Formula, Case, Functional, Remark, Reaction energy (each species adsorbed separately) [eV]
*SiH3N(C(CH3)(NCH3))(CH3) → *Me-amd + *SiH3 over Ru(10-15), "Me-amd: N,N'-dimethylacetamidinate", optB88-vdW//rev-vdW-DF2, not checked against measurements, -0.26
decomposition of surface-bound CHCHO to surface-bound C2H2 and oxygen adatom on Mo(111), -, optB88-vdW//rev-vdW-DF2, not checked against measurements, -1.05